Computed values

Compound; Case; Functional; Remark; Lowest segregation energy, referenced to a substitutional site in bulk Cu (negative values favour segregation) [eV]
P at the [001] Σ13 (510) symmetric tilt grain boundary in fcc Cu; solute coverage of one atom per 0.98 nm²; RPBE; the same calculation in r2SCAN missed its lab check; -0.69